RbCuO2 (space group Cmcm, no. 63) was studied in r2SCAN, where its mass density equals 3.83 g/cc.
Within r2SCAN+U, schafarzikite-type NiSb2O4 is found to have a mass density of 5.75 g/cc and an energy above the convex hull of competing phases of -28 meV atom⁻¹.
Nb2FeCo3 (space group P63/mmc, no. 194) was studied in r2SCAN, where its mass density equals 8.82 g/cc, its energy above the convex hull of competing phases equals 86 meV atom⁻¹, its cohesive energy of the solid equals 5.36 eV per atom and its D(EF) equals 1.11 per eV per atom.
pyrite-type CdSe2 (space group Pa-3, no. 205) was studied in r2SCAN, where its mass density equals 6.03 g/cc, its energy above the convex hull of competing phases equals 44 meV atom⁻¹ and its cohesive energy of the solid equals 2.51 eV per atom.
Within r2SCAN, La2Rh2Sn (space group P4/mbm) is found to have a mass density of 8.59 g/cc, an energy above the convex hull of competing phases of 47 meV atom⁻¹, a cohesive energy of the solid of 5.23 eV per atom and a D(EF) of 0.56 per eV per atom.
AgFe2Mo3O12 (space group P-1, no. 2) was studied in r2SCAN+U, where its mass density equals 4.52 g/cc and its energy above the convex hull of competing phases equals 19 meV atom⁻¹.
CaLaFeSbO6 (space group P21, no. 4) was studied in r2SCAN+U, where its mass density equals 5.94 g/cc and its energy above the convex hull of competing phases equals 21 meV atom⁻¹.
Ag2In2TeS3 (space group C2) was studied in r2SCAN, where its mass density equals 5.20 g/cc, its energy above the convex hull of competing phases equals 21 meV atom⁻¹ and its cohesive energy of the solid equals 3.22 eV per atom.
AuSbAs (space group P213, no. 198) was studied in r2SCAN, where its mass density equals 9.53 g/cc, its energy above the convex hull of competing phases equals 28 meV atom⁻¹, its cohesive energy of the solid equals 2.95 eV per atom and its D(EF) equals 0.48 per eV per atom.
Within r2SCAN, HgZn2Se3 (space group Imm2, no. 44) is found to have a mass density of 6.36 g/cc, an energy above the convex hull of competing phases of 11 meV atom⁻¹ and a cohesive energy of the solid of 2.47 eV per atom.
Nb2BC (space group Cmcm, no. 63) was studied in r2SCAN, where its mass density equals 7.52 g/cc, its energy above the convex hull of competing phases equals 33 meV atom⁻¹, its cohesive energy of the solid equals 7.40 eV per atom and its D(EF) equals 0.34 per eV per atom.
Zr6FeBi2 (space group P-62m, no. 189) was studied in r2SCAN, where its mass density equals 8.44 g/cc, its energy above the convex hull of competing phases equals -18 meV atom⁻¹, its cohesive energy of the solid equals 5.16 eV per atom and its D(EF) equals 0.63 per eV per atom.
In2S3 (space group R-3c, no. 167) was studied in r2SCAN+rVV10, where its mass density equals 4.91 g/cc, its energy above the convex hull of competing phases equals 9 meV atom⁻¹ and its cohesive energy of the solid equals 3.65 eV per atom. In experiments on In2S3 (I41/amd), the cohesive energy is 3.45 eV per atom (heats of formation). In experiments on In2S3 (β, I41/amd), the density is 4.613 g/cm³ (single crystal).
Within r2SCAN, NbW2B4 (space group Immm) is found to have a mass density of 12.14 g/cc, an energy above the convex hull of competing phases of 8 meV atom⁻¹, a cohesive energy of the solid of 7.27 eV per atom and a D(EF) of 0.30 per eV per atom.
Within r2SCAN, FeC3O3S (space group P-1, no. 2) is found to have a mass density of 2.03 g/cc, an energy above the convex hull of competing phases of 268 meV atom⁻¹ and a cohesive energy of the solid of 5.54 eV per atom.
Within r2SCAN, Mg3SeS2 (space group P-3m1, no. 164) is found to have a mass density of 3.22 g/cc, an energy above the convex hull of competing phases of 15 meV atom⁻¹ and a cohesive energy of the solid of 3.85 eV per atom.